DFT results

When gaseous GaH3(py) (name: trihydrido(pyridine)gallium) is calculated with binary-encounter-Bethe (BEB) theory on Hartree-Fock orbitals with an ωB97M-V threshold (remark: not checked against measurements), the Maxwellian EII rate coefficient at kT_e = 2 eV is 4.6e-16 m³/s, the Maxwellian EII rate coefficient at kT_e = 3 eV is 3.5e-15 m³/s, the Maxwellian EII rate coefficient at kT_e = 5 eV is 2.2e-14 m³/s and the Maxwellian EII rate coefficient at kT_e = 10 eV is 1.1e-13 m³/s.